First-principles data

When a Ge monomer on Pt(111) is calculated with r²SCAN+rVV10 (remark: not checked against measurements; the program warned about an electronic state), the adatom binding energy relative to the free atom (negative = bound) is -5.786 eV.